DFT-PBEsol predicts that hexagonal SnTlPb₂Ti₁₂ [P6̄m2, no. 187] has a formation energy from the elements of -0.16 eV atom⁻¹.
DFT-PBE predicts that tetragonal AlCuAg [I4mm, no. 107] has a formation energy from the elements of -0.10 eV atom⁻¹.
DFT-PBE gives monoclinic ordered Si₀.₅Ge₀.₅O₂ [P2₁, no. 4] a formation energy from the elements of -2.19 eV atom⁻¹.
vdW-DF2 predicts that monoclinic SiPS₃ [Pc, no. 7] (remark: doubtful: it includes the strain energy of another functional's geometry) has a formation energy from the elements of -0.30 eV atom⁻¹.
SevenNet-0 (machine-learned potential) gives monoclinic TaYLi₄O₆ [C2, no. 5] a formation energy from the elements of -2.66 eV atom⁻¹.
PBE+D3 gives tetragonal SnAg₂Li [P4₂/mmc, no. 131] (remark: doubtful: it includes the strain energy of another functional's geometry) a formation energy from the elements of -0.12 eV atom⁻¹.
PET-MAD-S 1.6 (machine-learned potential) predicts that WP [P63mc] has a formation energy from the elements of 0.17 eV atom⁻¹.
MACE-MPA-0 (machine-learned potential) gives Hf3Sb2S3 [P-62m] a formation energy from the elements of -0.97 eV atom⁻¹.
DFT-PBEsol predicts that orthorhombic NiPtFe₂ [Pmmm, no. 47] has a formation energy from the elements of -0.13 eV atom⁻¹.
DFT-r2SCAN predicts that orthorhombic NbSrO₃ [Imma, no. 74] (remark: doubtful: it includes the strain energy of another functional's geometry) has a formation energy from the elements of -3.15 eV atom⁻¹.
DFT-PBE gives hexagonal Al₃Ti₂C₄ [P6₃/mmc, no. 194] a formation energy from the elements of -0.44 eV atom⁻¹.
PBE+D3(BJ) predicts that alpha-V₂O₅ has a formation energy from the elements of -2.25 eV atom⁻¹. Measurements on V2O5 (Pmmn) find a formation enthalpy of -373 kcal/mol (298 K).
SCAN gives monoclinic VTaSe₅ [P2/m, no. 10] (remark: doubtful: it includes the strain energy of another functional's geometry) a formation energy from the elements of -0.37 eV atom⁻¹.
DFT (LDA) predicts that CdHg2Zn5Se8 [Pm] has a formation energy from the elements of -0.50 eV atom⁻¹.
DFT-PBEsol predicts that monoclinic LuSbP [C2, no. 5] has a formation energy from the elements of -0.77 eV atom⁻¹.
PBE+U gives GdWC4 [Pbam] a formation energy from the elements of 0.39 eV atom⁻¹.